When an O atom (bonded to 1 In, 1 Ga and 2 Zn; 3.90 Å from the defect) at interstitial H (charge +1; as a hydroxyl; nearest metals Ga at 2.5 Å, Zn at 2.5 Å, Zn at 2.5 Å, Zn at 2.6 Å and Ga at 3.0 Å) in amorphous InGaZnO4 (a-InGaZnO4) is calculated with r²SCAN (remark: such values missed their lab check; a learned potential made the glass), the electric quadrupole coupling constant C_Q of the O-17 nucleus is -2.63 MHz and the η (EFG) is 0.12.
We ran B2GP-PLYP-D3(BJ)//ωB97X-D3(BJ) on gaseous IrO2(OH)2 (name: dihydroxodioxoiridium) (remark: not checked against measurements; the double hybrid and the other functionals disagree) and found that its VDE (anion) is 6.14 eV.
When a CH3C surface species on ScSi(010) with Sc and Si in the topmost layer (axis lengths c < a < b) is calculated with RPBE//rev-vdW-DF2 (remark: the same calculation in rev-vdW-DF2 missed its lab check), the formation energy relative to CH4(g) and H2(g) is 2.70 eV.
When the gas-phase reaction Zn(NEtMe)2 + NH3 → Zn(NH2)(NEtMe) + HNEtMe is calculated with ωB97M-V//PBE0-D3(BJ) (remark: not checked against measurements), the reaction enthalpy at 298 K is -3.3 kJ/mol, the G(products) − G(reactants) at 298 K and 1 bar is -13 kJ/mol, the G(products) − G(reactants) at 500 K and 1 bar is -22 kJ/mol and the G(products) − G(reactants) at 700 K and 1 bar is -31 kJ/mol.
We ran PBE0-D3(BJ)//ωB97X-D3(BJ) on the polar dissociation of an isolated Mo(CO)2(PF3) molecule to Mo(CO)2⁺ and PF3⁻ by electron impact (remark: not checked against measurements) and found that its thermodynamic threshold energy at 0 K is 9.77 eV.
We ran r2SCAN+rVV10 on a neutral O atom on C's site in H-terminated 4H-SiC(0001) (0.98 nm² supercell) (remark: includes a rearrangement of the surface; its k-points omit Γ, so the gap may be too wide) and found that its highest occupied level of the slab (with O in the sixth atomic layer, relative to vacuum) is -4.07 eV and its lowest unoccupied level of the slab (with O in the sixth atomic layer, relative to vacuum) is -3.15 eV.
When the reaction pyridine → C5H5N(H)* (in which the surface's O-H bond parts, with what it took from the surface in brackets) on amorphous Ta2O5 surface bearing 4.7 OH groups per nm² (A = 1.27 nm², P = 10 Pa) is calculated with transition-state theory on optB88-vdW//r2SCAN+rVV10 (remark: r2SCAN+rVV10 missed its lab check on sticking probabilities; from a constrained structure, not a true saddle; one patch of a glass that a learned potential made; the slab has a lower form; with estimated vibrations), the Arrhenius activation energy of the surface reaction starting from the adsorbed state at 250 °C is 0.28 eV, the lg(k/s⁻¹) for the reaction starting from the adsorbed state, 250 °C is 9.7 and the base-10 logarithm of the per-site forward rate in s⁻¹ at 250 °C, assuming no reverse reaction is 4.4.
We ran HSE06 on a native N interstitial (N(i)) in β-silicon nitride (charge +2, spin 1/2, about Cs symmetry, nucleus: Si with 4 N at 1.67 to 1.74 Å, 1.74 Å from the atom with the most spin) (remark: the isotropic part lacks core polarization) and found that its eigenvalue of A(²⁹Si) closest to zero is 3.50 MHz, its ²⁹Si principal hyperfine coupling constant (intermediate in magnitude) is 5.55 MHz and its largest-magnitude principal component of A(²⁹Si) is 6.54 MHz.
When a single N-for-O substitution in an amorphous oxide with cation composition In:Ga:Zn = 3:2:1 (site-averaged) is calculated with HSE06 (relaxed in HSE06) (remark: a learned potential made the glass; not checked against measurements, and a related check on crystals missed), the effective correlation energy U is 0.02 eV.
When Ga on Mg's site in MgO in Fm-3m (charge -1) is calculated with r²SCAN, the 6-atom average of the O net atomic charge (Bader) at 2.3 Å from the defect center is -1.64 e, the 9-atom average of the Mg net atomic charge (Bader) at 3.0 Å from the defect center is 1.68 e and the 2-atom average of the Mg net atomic charge (Bader) at 4.3 Å from the defect center is 1.66 e.
When W on Se's site in free-standing monolayer 2H-WSe2 is calculated with HSE06 (remark: such values missed their lab check), the ε(2+/+) − E_v is -0.46 eV, the E_c − ε(2+/+) is 2.54 eV, the ε(+2/+1) − E_vac is -5.94 eV, the ε(+/0) − E_v is 0.67 eV, the E_c − ε(+/0) is 1.41 eV and the ε(+1/0) − E_vac is -4.81 eV.
We ran binary-encounter-Bethe (BEB) theory on Hartree-Fock orbitals with an ωB97M-V threshold on gaseous Mo(PF3)2 (name: bis(trifluorophosphine)molybdenum) (remark: not checked against measurements; Hartree-Fock's electronic state may differ from DFT's; a ground state's spin is unsure) and found that its total cross section for ionization by electron impact at 8 eV is 0.0461 Å², its total cross section for ionization by electron impact at 10 eV is 0.553 Å², its total cross section for ionization by electron impact at 12 eV is 1.43 Å², its total cross section for ionization by electron impact at 15 eV is 2.66 Å², its total cross section for ionization by electron impact at 20 eV is 4.74 Å² and its total cross section for ionization by electron impact at 30 eV is 9.25 Å².